Computed values

antifluorite potassium monoxide, ε_[111] = +1.6%, uniaxial | PBE0@PBE | calculated smallest valence-to-conduction band gap at the same k-point: 4.537 eV
α-quartz SiO2 (P3221) | SCAN | calculated energy gap: 6.40 eV; vs experiment: band gap = 8.9 eV (hexagonal, direct)
L12 Pt3Ag | PET-MAD-S 1.6 (machine-learned potential) | formation energy: 0.01 eV per atom
orthorhombic Ga2AlAs3 (Imm2, #44), under biaxial strain of +1.5% in the (001) plane | DFT (PBEsol) | atomic volume: 23.4 Å3/atom